Calculated properties

Crystal  Space group  Method  Bulk modulus [GPa]
rocksalt AsY  Fm-3m  optB86b-vdW  81